| Formula | Case | Method | Remark | one third of the trace of the 195Pt hyperfine tensor A, atom with the most spin, charge state -2 [MHz] |
|---|---|---|---|---|
| Pt on Si's site with added H near the interface of SiO2 on Si0.75Ge0.25(001) strained to Si | 3.4 Å into the Si0.75Ge0.25 from interface 1 | hybrid DFT (HSE06) | one site in one model; this method missed its lab check | -187.8 |